First-principles data

Crystal  Case  Method  SiH restoring force (t = 97.69 fs) [eV/Å]
Si(111), with one H on each top Si atom, then modified (added H: 1.7 per nm²)  recoil ejection of SiH from the surface, kick along the outward normal to the group SiH as a whole, which has 3 Si-Si bonds to the surface and whose Si lies 1.50 Å below the highest atom, 1.15 nm² cell at 0 K, one trajectory after a recoil of 9.896 eV  r²SCAN molecular dynamics  0.36